PuIn3 (Pm-3m): theory against experiment

Lattice constant a
- calculated, GGA-PBEsol: 4.568 Å
- expt.: 4.61 Å (Cu3Au type)

Density
- calculated, r²SCAN: 9.72 g/cm³
- calculated, GGA-PBEsol: 10.25 g/cm³
- expt.: 9.9 g/cm³ (partially ordered AuCu3 type, X-ray)